CaMg$_{2}$N$_{2}$ (calcium magnesium nitride) (P-3m1) | r2SCANh | magnetic moment per atom: 0.00 μB per atom
Hf$_{2}$O$_{13}$Si$_{2}$Ta$_{2}$ (C2) | DFT-PBE | magnetic moment per atom: 0.00 μB per atom
La$_{4}$Mo$_{2}$O$_{9}$ (I-4) | DFT-PBE | magnetic moment per atom: 0.00 μB per atom
BeSe2O5 (C2/c) | r2SCAN+rVV10 | magnetic moment per atom: 0.00 μB per atom
Cl$_{3}$O$_{9}$P$_{5}$ (Cm) | r2SCAN+D4 | magnetic moment per atom: 0.00 μB per atom
chalcopyrite copper indium selenide (I-42d) | DFT-r2SCAN | magnetic moment per atom: 0.00 μB per atom
Cl$_{24}$CuGa$_{6}$Sb$_{7}$Te$_{8}$ (P-1) | r2SCAN+D4 | magnetic moment per atom: 0.00 μB per atom
SrMgScF7 (Cmc21) | r2SCAN+rVV10 | magnetic moment per atom: 0.00 μB per atom
LuB$_{6}$ (lutetium hexaboride) (Pm-3m) | DFT-r2SCAN | magnetic moment per atom: 0.00 μB per atom
BrCr$_{2}$CuSe$_{3}$ (Ima2) | DFT-r2SCAN | magnetic moment per atom: 0.86 μB per atom [lab value: BrCr2CuSe3 (phase not stated): saturation moment per atom 0.749 μB (4 K, at 10 kOe)]
Ga$_{3}$Hf (Pm-3m) | DFT-PBE | magnetic moment per atom: 0.00 μB per atom
KCdCl$_{3}$ (potassium trichlorocadmate) (Pnma) | r2SCAN+rVV10 | magnetic moment per atom: 0.00 μB per atom
SSb$_{2}$Te (P2$_{1}$/m) | vdW-DF-cx | magnetic moment per atom: 0.00 μB per atom
NaV2O5 (Pmmn) | r2SCAN+U | magnetic moment per atom: 0.00 μB per atom
Ag$_{2}$BaS$_{2}$ (I4/mmm) | r2SCAN+rVV10 | magnetic moment per atom: 0.00 μB per atom
BiF$_{6}$LiTl$_{2}$ (Fm-3m) | DFT-r2SCAN | magnetic moment per atom: 0.00 μB per atom